{"compound": "Nb2NiPt", "space_group": "P2/m", "method": "DFT (LDA)", "density of states within about 0.2 eV of the Fermi energy [states/eV per atom]": 0.977}
{"compound": "Zr4SiCdC2", "space_group": "P-6m2", "method": "LDA (VWN)", "density of states within about 0.2 eV of the Fermi energy [states/eV per atom]": 0.542}